According to TASK, O interstitial near the amorphous Al2O3/amorphous InGaZnO4 interface (0.5 Å into the amorphous InGaZnO4 from interface 2, bonded to 1 O + 1 Zn at charge +2, bonded to 1 Al + 2 In + 1 Zn at charge -2) (remark: one site in one model; a metastable level in HSE06; the glass itself may hold the carrier; includes a wider rearrangement of the stack; not converged with the cell's size; its depth differs with its charge; the same calculation in HSE06 missed its lab check) has a transition level above valence band of amorphous InGaZnO4 (-1/-2) of 0.41 eV.